First-principles data

Q: What does PET-OMat-S (machine-learned potential) give for AgRb₂Sb (Cmcm)?
A: The incompressibility is 14 GPa.